Compound	Symmetry	System	Theory	Remark	Result
Si dangling bond with two Si and one O back bonds near the Si(001)/HfSiO4 interface	-	0.6 Å into the Si from interface 2, the lower (001) face of Si against HfSiO4, Fermi level at the VBM of Si, against H2 molecules	HISS	one site in one model; not checked against measurements	formation energy from the H-passivated site (charge +1) 0.84 eV; formation energy from the H-passivated site (charge 0) 1.32 eV
reduced-density amorphous InGaZnO4 (ρ = 5.24 g cm⁻³)	-	O atom (bonded to 1 In, 1 Ga and 1 Zn; 2.66 Å from the defect) at interstitial H (charge -1; as a hydroxyl; nearest metals In at 2.5 Å, In at 2.7 Å, Zn at 2.8 Å, In at 2.8 Å and In at 3.1 Å)	DFT-r2SCAN	not checked against measurements; a learned potential made the glass; metals trap two of the electrons, and in HSE06 such forms are almost never as stable as charge +1; includes a lasting rearrangement of the glass; without the cell's charged background, about 0.2 eV higher per unit of positive charge; with the core hole its sign may differ	initial-state O 1s binding-energy shift (relative to its element's mean in the defect-free film) 0.47 eV; initial-state O 1s binding-energy shift (relative to the same atom without the defect) 0.01 eV
gas-phase reaction Mg(thd)2 → Mg(thd) + thd	-	thd: 2,2,6,6-tetramethyl-3,5-heptanedionato	ωB97M-V//PBE0-D3(BJ)	not checked against measurements	bond dissociation enthalpy at 298 K 542.8 kJ/mol; Gibbs energy of reaction at 298 K and 1 bar 473 kJ/mol; Gibbs energy of reaction at 500 K and 1 bar 422 kJ/mol; Gibbs energy of reaction at 700 K and 1 bar 372 kJ/mol
HfSiO4	I41/amd	Si on Hf's site, charge -1, spin 1/2, about C1 symmetry, nucleus: O with 1 Si at 1.61 Å and 1 Hf at 2.02 Å, 2.52 Å from the atom with the most spin	r2SCAN on HSE06 geometries	-	quadrupole coupling eQVzz/h of ¹⁷O -3.16 MHz; net spin on the atom (in its Voronoi cell) 0.034 electrons
orthorhombic Si2Ti	Fddd, #70	unsupported 0.64-nm-thick nanosheet with (001) faces, made, slab of 3 atomic planes plus an ordered array of 5.1 nitrogen adatoms per nm² on the upper face, indexed with a shortest and c longest	DFT-r2SCAN	-	height of N above the film's highest atom 0.77 Å; shortest distance from adsorbed N to Si 1.74 Å
gaseous WF2(NH2)	-	name: amidodifluorotungsten	B2GP-PLYP-D3(BJ)//ωB97X-D3(BJ)	not checked against measurements; a ground state's spin is unsure	vertical ionization energy 7.82 eV; adiabatic ionization energy 7.76 eV
bixbyite In2O3	Ia-3	vacancy of In next to interstitial H, charge -1, spin 1/2, on the In site with 6 O at a mean 2.19 Å, about C1 symmetry, nucleus: In with 6 O at 2.13 to 2.26 Å, 4.77 Å from the atom with the most spin	DFT-HSE06	this charge is never the stable one; the isotropic part lacks core polarization	isotropic ¹¹⁵In hyperfine coupling a -25.8 MHz; axial ¹¹⁵In hyperfine coupling b (A∥ = a + 2b) 1.44 MHz
amorphous AlN	-	reaction Al-N + NH3 → Al-NH2 + H-N of one molecule with one Al-N bond, at one 1.9 Å bond picked as typical, with the attacked Al bonded to 4 N, and the leaving N to 4 Al at angles of 112°, 116° and 121° to the bond	r2SCAN on r2SCAN+rVV10 geometries	barely checked against measurements; a learned potential made the glass; other bonds change too; probably about 0.2 eV too low, to judge by coupled cluster on molecules; the search is unsure in glasses with a metal; next to no barrier is left with zero-point energy; the attacked bond doesn't fully break	activation barrier (from the molecule's lowest state beside the bond) 0.11 eV
the aqueous equilibrium [Co(H2O)6]²⁺ + C4H4O4²⁻ ⇌ [Co(C4H4O4)(H2O)5] + H2O	-	ligand, in any protonation state: succinate	PBE0-D3(BJ)/SMD//B3LYP-D4 with 12 explicit outer waters	the same calculation in ωB97M-V/SMD missed its lab check; the method's mean absolute error on like measurements is 2.2 log units	log10 of the binding constant at 25 °C 7.5
α-quartz SiO2	P3221	As on O's site, charge +1	DFT-r2SCAN	such values missed their lab check; the ground state's spin is unsure; the frozen core may make Si's shifts 10 to 20% too large	initial-state Si 2p binding-energy shift from the perfect crystal (one atom 2.3 Å from the defect's centre, the lower in value of 2 sorts there) 0.88 eV; initial-state Si 2p binding-energy shift from the perfect crystal (one atom 2.3 Å from the defect's centre, the higher in value of 2 sorts there) 1.01 eV; initial-state Si 2p binding-energy shift from the perfect crystal (one atom 3.0 Å from the defect's centre) 1.19 eV; initial-state Si 2p binding-energy shift from the perfect crystal (one atom 3.5 Å from the defect's centre) 0.83 eV; initial-state Si 2p binding-energy shift from the perfect crystal (one atom 4.0 Å from the defect's centre) 1.06 eV
dissociative electron attachment to gas-phase SnH3(SiH3) yielding H⁻ and SnH2(SiH3)	-	-	B2GP-PLYP-D3(BJ)//ωB97X-D3(BJ)	not checked against measurements	thermochemical threshold energy at 0 K 2.55 eV
t-HfO2 (100) slab in vacuum (P42/nmc, 8 cation layers)	-	hkl in the 3.6 × 3.6 × 5.2 Å cell setting, 3 NH3/37 Å² adsorbed on each face	PBEsol on r2SCAN+rVV10 geometries	not checked against measurements; rough, as the bare film leaves this phase	energy change from the bare film (per NH3 taken up, negative if favorable) -0.780 eV
otherwise H-passivated Si(001)-2×1 surface	-	reaction SiH3CH3(g) → SiH3* + CH3* (dissociative adsorption; SiH3 goes to the Ge atom and CH3 to the Si atom) at neighbouring atoms of two dimers in one row (bare Si and bare Ge), in-plane supercell area 2.36 nm²	RPBE//r2SCAN+rVV10	not checked against measurements	adsorption energy before reaction (negative if bound) -0.01 eV; reaction energy (from the separated reactants to the product) -1.73 eV
orthorhombic Cu4Hf3Si4	Immm, #71	relaxed using the r2SCAN functional, a the shortest axis and c the longest	DFT-PBEsol	-	ballistic conductance per area (across the (111) plane) 0.411 ×10¹⁵ S/m²
oxygen vacancy point defect in non-crystalline Ga2O3	-	site mean	DD-PBE0 + transition-state theory with r2SCAN prefactors	a learned potential made the glass; not checked against measurements; in r2SCAN it would probably ionise first at most sites; a larger cell would probably lower r2SCAN's barrier at most sites	log10 of the lowest-barrier hop's rate per second (charge 0, the vacancy moves, at 100 °C) -13.8; log10 of the lowest-barrier hop's rate per second (charge 0, the vacancy moves, at 250 °C) -5.9; log10 of the lowest-barrier hop's rate per second (charge 0, the vacancy moves, at 400 °C) -1.5
isolated neutral C–S atom pair	-	lowest potential curve found, separated-atom asymptote set to zero	scalar-relativistic r2SCAN	not checked against measurements	interaction energy (0.07 Å apart) 12348.1 eV; interaction energy (0.1 Å apart) 7316.9 eV; interaction energy (0.125 Å apart) 5147.4 eV; interaction energy (0.2 Å apart) 2317.0 eV; interaction energy (0.25 Å apart) 1509.4 eV; interaction energy (0.3 Å apart) 1016.3 eV